DFT results

[rSCAN] tetragonal RuCuAl4 (space group P4/mmm), +2% biaxial strain in the (001) plane: DOS near EF (about ±0.2 eV) = 0.329 states/eV per atom
[r2SCAN+rVV10] hexagonal NbS2 (space group P6_3/mmc), on the lattice of NbSe2: DOS near EF (about ±0.2 eV) = 1.036 states/eV per atom
[PBE] orthorhombic ZrTaSi2 (space group Pmmm): DOS near EF (about ±0.2 eV) = 0.531 states/eV per atom
[PBE] rhombohedral Ni4GeSi3 (space group R3), -2.25% biaxial strain in the (10-10) plane: DOS near EF (about ±0.2 eV) = 0.360 states/eV per atom, strain energy per atom = 8.595 meV/atom, ⟨σ∥⟩ (tension positive) = -4.924 GPa